With HSE06 on r2SCAN geometries, we obtain for an O atom (bonded to 2 In and 1 Ga at 1.83 to 2.23 Å) in a-InGaZnO4 model prepared by cooling at 3 K/ps (defect-free, quenched sample 5) (remark: such values missed their lab check; a learned potential made the glass) an oxygen-17 quadrupolar coupling C_Q of 5.57 MHz.